| Formula | Case | Theory | Remark | Cation sublattice layer spacing L1–L2 (L1 at the face with the higher vacuum level E_vac) [Å] | Cation sublattice layer spacing L2–L3 (L1 at the face with the higher vacuum level E_vac) [Å] | Cation sublattice layer spacing L3–L4 (L1 at the face with the higher vacuum level E_vac) [Å] | Cation sublattice layer spacing L4–L5 (L1 at the face with the higher vacuum level E_vac) [Å] | Cation sublattice layer spacing L5–L6 (L1 at the face with the higher vacuum level E_vac) [Å] |
|---|---|---|---|---|---|---|---|---|
| unsupported (101) slab of rutile GeO2 (space group P42/mnm) containing 6 cation layers | 2×1 cell, on both faces each of 1 O replaced by 2 Cl, 46 Å² cell | r2SCAN+rVV10 | not checked against measurements | 2.419 | 2.410 | 2.407 | 2.414 | 2.387 |